{"compound": "CaLa2As2I2", "space_group": "R-3m", "method": "DFT (PBE)", "density ρ [g/cm³]": 4.64, "E_coh [eV per atom]": 4.22}